a (2-1-13)-oriented rhombohedral ThLi8O6 surface (space group R-3, No. 148) was studied in r2SCAN meta-GGA, where its surface energy equals 0.73 J/m2.
K2HgAs6O15 (space group P3) was studied in r2SCAN+rVV10, where its density equals 5.13 g/cm³, its energy above competing phases equals 70 meV/atom and its cohesive energy equals 4.02 eV/atom.
monoclinic WZnSr2O6 was studied in r2SCAN meta-GGA, where its magnetic moment equals 0.00 μB/atom.
trigonal Ag9Li3Te2 (space group P-3, No. 147) was studied in r2SCAN meta-GGA, where its density equals 7.09 g/cm³, its energy above competing phases equals 44 meV/atom, its cohesive energy equals 2.86 eV/atom and its states at Fermi level equals 0.19 per eV per atom.
a (1 1 1)-oriented orthorhombic TiGeSe3 surface (space group Fddd, No. 70) was studied in r2SCAN+rVV10, where its ionization potential equals 5.51 eV.
Within r2SCANh, monoclinic Al31ZnAs31Po (space group Cm, No. 8) is found to have a formation energy of -0.63 eV/atom.
Within r2SCAN+rVV10, BaSrCuH4F (space group Ama2) is found to have a volume of 14.9 Å³/atom.
monoclinic CsSi3BP4 (space group P21/m, No. 11) was studied in HSE06 hybrid DFT, where its calculated least direct gap equals 2.22 eV and its calculated band gap with spin-orbit coupling equals 2.16 eV.